First-principles data

PBE0@PBE gives defect chalcopyrite HgGa2Se4 in I-4 (-1% biaxial strain in the (001) plane) a calculated min. direct gap of 2.465 eV. When unstrained HgGa2Se4 (thiogallate, I-4) is measured, the smallest direct gap is 1.95 eV (300 K, optical).
SCAN predicts that NaBiZr2O6 in Fm-3m has a calculated min. direct gap of 0.997 eV.